First-principles data

The initial uptake of MoCl5 after the inhibitor bis(dimethylamino)dimethylsilane (100 Pa; a full layer wherever it stays) on Mo(110) (bare) against a-Si3N4 terminated by NH2 at 4.3 per nm² and NH at 4.3 per nm² (precursor at 10 Pa) was studied in transition-state theory on optB88-vdW//r2SCAN+rVV10 (no better than guessing on published processes) (remark: r2SCAN+rVV10 missed its lab check on sticking probabilities; first steps on ideal surfaces, not a film's selectivity; one patch of a glass that a learned potential made; the slab has a lower form; this approach missed its lab check on selectivity; uptake on Mo(110) is rough; uptake on Si3N4 may be too high), where its log10[uptake rate on Mo(110) / uptake rate on Si3N4] at 250 °C equals 0.0, its log10[uptake rate on Mo(110) / uptake rate on Si3N4] at 400 °C equals 0.0 and its log10[uptake rate on Mo(110) / uptake rate on Si3N4] at 550 °C equals 0.4.